When the SrCuAs(11-20) surface [P-6m2] (4.2 Å thick film) is calculated with HSE06+BSE, the electron–hole binding energy of the lowest direct excitonic state is 0.639 eV.

We ran HISS on SrUO4 [R-3m] and found that its theoretical direct gap Eg,dir is 4.808 eV.

We ran HSE12s+SOC on the LaPdGaAl2(100) surface [Imm2] (8.6 Å thick film) (remark: doubtful: it includes the strain energy of another functional's geometry) and found that its surface energy per unit area is 1.3 J/m2.

When the Ga3Al2N2P3(010) surface [Cm] (5.3 Å thick film) is calculated with HSE, the conduction band minimum below the vacuum level is 4.3 eV.

We ran r²SCAN on Sb substituting for Ge (next to 2 Ge and 2 Sn) in SnGe [P-4m2] (1 in 16) and found that its substitutional energy is 0.2 eV.

We ran r2SCAN+rVV10 on a neutral Rh-on-Mn antisite defect in NbMnRh6 [P4/mmm] (32-atom simulation cell, with respect to the elemental phases) (remark: doubtful: it includes the strain energy of another functional's geometry) and found that its energy of formation is 1.2 eV.

We ran r²SCAN on Ni7RhAl8 [I4/mmm] (close pair) and found that its density of states within about 0.4 eV of the Fermi energy is 0.437 states/eV per atom.

When a neutral P vacancy (next to 1 Ga and 3 In) in In2Ga4P3Sb3 [P3m1] (48-atom cell) is calculated with r²SCAN (remark: doubtful), the total spin magnetic moment of the cell is 0.288 μ_B and the largest atomic spin magnetic moment is 0.032 μ_B.